First-principles data

Formula, Symmetry, Case, Method, Result
BaSrZn₂O₄, Amm2, -, MS1, electron effective mass 0.33 mₑ
Zn3In, Cmcm, -, PET-OMat-S (machine-learned potential), cell volume per atom 18.9 A^3/atom
ZrAg4, Immm, "(001) surface, 21.8 Å film", EAM (force field), γ_surf 0.91 J/m2
InGa₄P₄As, R3m, "(11-20)-oriented surface, film thickness 5.9 Å", HSE06, valence band maximum below the vacuum level 5.73 eV